- Mg3Sc3Au2 (P-62m): r2SCAN+rVV10 volume 21.3 Å³/atom
- CdBi$_3$N (Pm$\bar{3}$m, #221): optB88-vdW formation energy 0.51 eV/atom
- Cr$_3$N (P6$_3$22, #182): DFT (LDA) density of states within about 0.2 eV of the Fermi level 0.946 states/eV per atom
- Ga$_3$VO$_7$ (R3m, #160), (11$\bar{2}$0) biaxial strain, ε$_∥$ = +2%, ε$_⊥$ = 0: sX-LDA calculated band gap 4.93 eV
- Ti$_4$Zn (I4/mmm, #139): r2SCAN+D3(BJ)-ATM density of states within about 0.2 eV of the Fermi level 1.215 states/eV per atom
- CoNiW$_2$P$_4$ (P$\bar{3}$m1, #164): DFT-HSE06 (remark: without LO-TO splitting) highest zone-center phonon frequency 415 cm-1
- Sr$_2$CuO$_2$F$_2$ (I4/mmm, #139): WC formation energy -2.92 eV/atom
- FrAgCuPo$_2$ (I$\bar{4}$m2, #119): DFT-PBEsol (remark: without LO-TO splitting) highest zone-center phonon frequency 137 cm-1